{"compound": "Sn6CuPd", "space_group": "R-3, no. 148", "method": "HSE12", "density of electronic states g(E) within roughly 0.2 eV on either side of the Fermi level [states/eV per atom]": 0.331}
{"compound": "RuIrO3", "space_group": "Pm-3m, no. 221", "method": "r2SCAN+SOC", "remark": "doubtful", "density of electronic states g(E) within roughly 0.2 eV on either side of the Fermi level [states/eV per atom]": 1.054, "maximum spin magnetic moment on a single atom [μ_B]": 2.059, "maximum on-site orbital magnetic moment (absolute value) [μ_B]": 1.002}
{"compound": "MgCu3", "space_group": "Pm-3m, no. 221", "method": "optB86b-vdW", "density of electronic states g(E) within roughly 0.2 eV on either side of the Fermi level [states/eV per atom]": 0.309, "Voigt–Reuss–Hill shear modulus [GPa]": 43.49, "polycrystalline Young's modulus (Hill) [GPa]": 114.6, "elastic stiffness coefficient c11 [GPa]": 134.1, "elastic stiffness coefficient c12 [GPa]": 89.98, "elastic stiffness coefficient c44 [GPa]": 68.34}
{"compound": "TaRuCoGa", "space_group": "F-43m", "system": "-2% biaxial strain in the (111) plane", "method": "HSE06", "density of electronic states g(E) within roughly 0.2 eV on either side of the Fermi level [states/eV per atom]": 0.244, "spin polarization P close to the Fermi level [%]": 99.39, "maximum spin magnetic moment on a single atom [μ_B]": 1.451}
{"compound": "Pt2TiS2Se4", "space_group": "P3m1, no. 156", "system": "at 1.5 GPa", "method": "rev-vdW-DF2", "density of electronic states g(E) within roughly 0.2 eV on either side of the Fermi level [states/eV per atom]": 0.269}
{"compound": "CrW3C2N2", "space_group": "P3m1", "method": "HSE06", "density of electronic states g(E) within roughly 0.2 eV on either side of the Fermi level [states/eV per atom]": 0.284, "Voigt–Reuss–Hill shear modulus [GPa]": 287.9, "polycrystalline Young's modulus (Hill) [GPa]": 699.4, "elastic stiffness coefficient c11 [GPa]": 741.4, "elastic stiffness coefficient c12 [GPa]": 198.5, "elastic stiffness coefficient c13 [GPa]": 228.6}
{"compound": "Ag2Ta3", "space_group": "I4/mmm, no. 139", "system": "on the lattice of Ta3Cu2", "method": "r2SCAN", "density of electronic states g(E) within roughly 0.2 eV on either side of the Fermi level [states/eV per atom]": 0.511}
{"compound": "AsS2", "space_group": "P-3m1, no. 164", "method": "rev-vdW-DF2", "density of electronic states g(E) within roughly 0.2 eV on either side of the Fermi level [states/eV per atom]": 0.474, "mean magnitude of the group velocity on the Fermi surface [10⁵ m/s]": 4.730, "Voigt–Reuss–Hill shear modulus [GPa]": 17.62, "polycrystalline Young's modulus (Hill) [GPa]": 46.00, "relative energy vs. the P21 polymorph [meV per atom]": 108.7, "VRH Poisson's ratio": 0.305}
{"compound": "Sb2STe2", "space_group": "Imm2, no. 44", "system": "on the lattice of Ga2STe2", "method": "PBEsol", "density of electronic states g(E) within roughly 0.2 eV on either side of the Fermi level [states/eV per atom]": 0.443}
{"compound": "Ti2ZnN", "space_group": "R-3m", "system": "+1.6% uniaxial strain along [1-100]", "method": "OFR2", "density of electronic states g(E) within roughly 0.2 eV on either side of the Fermi level [states/eV per atom]": 0.632, "mean magnitude of the group velocity on the Fermi surface [10⁵ m/s]": 2.925}
{"compound": "Sn3S4Te2", "space_group": "P-3m1", "system": "on the lattice of Ti3S4Te2", "method": "HSE06", "density of electronic states g(E) within roughly 0.2 eV on either side of the Fermi level [states/eV per atom]": 0.305}
{"compound": "MoNb4Hf4", "space_group": "I4/mmm, no. 139", "system": "-2.4% uniaxial strain along [100]", "method": "r2SCAN", "density of electronic states g(E) within roughly 0.2 eV on either side of the Fermi level [states/eV per atom]": 1.430, "elastic strain energy [meV per atom]": 5.215, "σ (uniaxial, tension positive) [GPa]": -3.448}
{"compound": "Nb3Mo3SnGe", "space_group": "R3", "method": "WC", "density of electronic states g(E) within roughly 0.2 eV on either side of the Fermi level [states/eV per atom]": 0.413}
{"compound": "PtSi4", "space_group": "Ccce, no. 68", "method": "LDA", "density of electronic states g(E) within roughly 0.2 eV on either side of the Fermi level [states/eV per atom]": 0.106}
{"compound": "Al8Ta", "space_group": "I4/mmm, no. 139", "method": "HSE06", "density of electronic states g(E) within roughly 0.2 eV on either side of the Fermi level [states/eV per atom]": 0.487}
{"compound": "In2GaP2As", "space_group": "Immm", "system": "at 20 GPa", "method": "HSE06", "density of electronic states g(E) within roughly 0.2 eV on either side of the Fermi level [states/eV per atom]": 0.354}